reaction Rh(CH2CHCHCH2)(Cp)* → Rh(CH2CHCHCH2)* + (Cp)* on Rh(111) precovered with 7.6 CO per nm², slab cell with a surface area of 1.57 nm² / rev-vdW-DF2 (remark: this method missed its lab check on clean surfaces' barriers) / energy of the transition state relative to the gas-phase reactant: -2.40 eV / energy of the transition state less that on the clean surface, both relative to the gas: 0.44 eV
the reaction MoBr4* → MoBr3* + Br* on Si-terminated Mo3Si(110) precovered with 3.7 N(CH3)2 per nm², 1.35 nm² cell / optB88-vdW//rev-vdW-DF2 (remark: the same calculation in rev-vdW-DF2 missed its lab check on clean surfaces' barriers; the layer rearranges into a higher form than its reference, and a lower one may exist; the search may have missed a lower arrangement of the layer; any barrier to entering the layer is left out) / energy of the transition state relative to the gas-phase reactant: -1.91 eV
breakup of surface-bound (CH₃)₂NNH₂ into adsorbed N(CH₃)₂ and NH₂ fragments on the (110) face of molybdenum already carrying 2.9 (CH₃)₃CN per square nanometer, slab cell with a surface area of 1.75 nm² / RPBE//rev-vdW-DF2 (remark: any barrier to entering the layer is left out) / energy of the transition state relative to the gas-phase reactant: 1.81 eV
the reaction (CH3)3CNH2* → CH3C(CH2)(CH3)NH2* + H* on Ru(0001) precovered with 1.3 hfac per nm², 1.59 nm² cell, hfac: hexafluoroacetylacetonate / optB88-vdW//rev-vdW-DF2 (remark: the same calculation in rev-vdW-DF2 missed its lab check on clean surfaces' barriers; any barrier to entering the layer is left out) / energy of the transition state relative to the gas-phase reactant: -1.54 eV
H elimination from adsorbed SiH₄ to adsorbed SiH₃ on Si-terminated IrSi(011) (lattice axes b < a < c) carrying 8.9 Cl/nm², slab cell with a surface area of 1.57 nm² / r2SCAN+rVV10//rev-vdW-DF2 (remark: the same calculation in rev-vdW-DF2 missed its lab check on clean surfaces' barriers; any barrier to entering the layer is left out) / energy of the transition state relative to the gas-phase reactant: 0.05 eV
reaction Ni(Me-amd)2* → Ni(Me-amd)* + Me-amd* on Ni/Si-terminated NiSi(111) precovered with 5.2 Cl per nm², 1.54 nm² cell, Me-amd: N,N'-dimethylacetamidinate / optB88-vdW//rev-vdW-DF2 (remark: the same calculation in rev-vdW-DF2 missed its lab check on clean surfaces' barriers; the saddle has no imaginary mode on a rigid slab; the surface itself rearranges; the layer rearranges into a higher form than its reference, and a lower one may exist; the search may have missed a lower arrangement of the layer) / energy of the transition state relative to the gas-phase reactant: -3.99 eV / energy of the transition state less that on the clean surface, both relative to the gas: 0.76 eV
splitting of surface-bound SiCl₄ into adsorbed SiCl₃ and one chlorine adatom on the silicon-terminated (101̄2) face of TaSi₂ precovered with 6.5 iodine atoms per square nanometer, slab cell with a surface area of 1.53 nm² / rev-vdW-DF2 (remark: this method missed its lab check on clean surfaces' barriers; the barrier may be too high, as the path starts above the reactants' lowest state; the surface itself rearranges; the layer rearranges into a higher form than its reference, and a lower one may exist; the search may have missed a lower arrangement of the layer; DFT didn't follow the whole path) / energy of the transition state relative to the gas-phase reactant: 2.54 eV / energy of the transition state less that on the clean surface, both relative to the gas: 2.46 eV
Si₃H₈(ads) → SiH₃SiHSiH₃(ads) + H(ads) on Si-terminated NbSi₂(101̄2), CH₃O-precovered at 7.8 nm⁻², slab cell with a surface area of 1.53 nm² / r2SCAN+rVV10//rev-vdW-DF2 (remark: the same calculation in rev-vdW-DF2 missed its lab check on clean surfaces' barriers; the surface itself rearranges; the barrier may be too low, as DFT didn't follow the whole path) / energy of the transition state relative to the gas-phase reactant: 1.72 eV
Ti(CH₃)Cl₃(ads) → Ti(CH₂)Cl₃(ads) + H(ads) on TiSi₂(111) (C54 phase, Si termination, Si precoverage 8.8 nm⁻²), slab cell with a surface area of 1.36 nm² / RPBE//rev-vdW-DF2 (remark: only an estimate, as no saddle converged) / energy of the transition state relative to the gas-phase reactant: 1.46 eV
the reaction IrCp(CO)2* → Ir(cyclo[CCHCHCHCH])(CO)2* + H* on Ir(111) precovered with 1.2 (Cp) per nm², 1.61 nm² cell / RPBE//rev-vdW-DF2 / energy of the transition state relative to the gas-phase reactant: -0.36 eV / energy of the transition state less that on the clean surface, both relative to the gas: 0.32 eV
the reaction Sc(Me-amd)3* → Sc(Me-amd)2* + Me-amd* on Al/Sc-terminated Al3Sc(111) precovered with 2.0 Me-amd per nm², 2.03 nm² cell, Me-amd: N,N'-dimethylacetamidinate / rev-vdW-DF2 (remark: this method missed its lab check on clean surfaces' barriers; the layer rearranges into a higher form than its reference, and a lower one may exist; any barrier to entering the layer is left out) / energy of the transition state relative to the gas-phase reactant: 0.21 eV
CH₂CHCH₂–H bond-breaking step CH₃CHCH₂* → CH₂CHCH₂* + H* on Ni-terminated δ-Ni₂Si(100) (b < a < c) with 13.4 Si nm⁻² preadsorbed, slab cell with a surface area of 1.05 nm² / RPBE//rev-vdW-DF2 (remark: the barrier may be too high, as the path starts above the reactants' lowest state; the surface itself rearranges) / energy of the transition state relative to the gas-phase reactant: 0.38 eV / energy of the transition state less that on the clean surface, both relative to the gas: 0.18 eV